Calculated properties

crystal; symmetry; system; theory; remark; ⁹¹Zr quadrupole coupling constant CQ [MHz]
monoclinic ZrO2; P2_1/c, No. 14; point defect Mn_Zr, charge 0, spin 3/2, about C1 symmetry, nucleus: Zr with 7 O at 2.06 to 2.28 Å, 3.3 Å from the atom with the most spin; r2SCAN on HSE06 geometries; not checked against measurements; -30.0